Computed values

Calculations on triclinic C$_{12}$H$_{30}$N$_{4}$O$_{4}$ (P-1) with r2SCAN+rVV10 yield a formation energy per atom of -0.38 eV atom⁻¹.
With DFT (r2SCAN), we obtain for hexagonal Sn$_{2}$Pt$_{3}$Ca (P6/mmm) a formation energy per atom of -0.64 eV atom⁻¹.
Calculations on monoclinic PdCd$_{2}$Rb$_{2}$Br$_{8}$ (C2/m) with r2SCAN+rVV10 yield a formation energy per atom of -1.18 eV atom⁻¹.
With DFT (r2SCAN), we obtain for La2Pt3CuZn4 (P-4m2) a formation energy per atom of -0.74 eV atom⁻¹.
Calculations on monoclinic Au$_{2}$Pd$_{8}$Cr (C2/m) with DFT (r2SCAN) yield a formation energy per atom of -0.10 eV atom⁻¹.
Calculations on MgRhIn2 (Cmcm) with DFT (r2SCAN) yield a formation energy per atom of -0.40 eV atom⁻¹.
With DFT (r2SCAN), we obtain for hexagonal Pt$_{4}$BaB (P6/mmm) a formation energy per atom of -0.65 eV atom⁻¹.
Calculations on monoclinic C$_{14}$H$_{12}$N$_{2}$NiO$_{4}$ (P2$_{1}$/c) with r2SCAN+rVV10 yield a formation energy per atom of -0.17 eV atom⁻¹.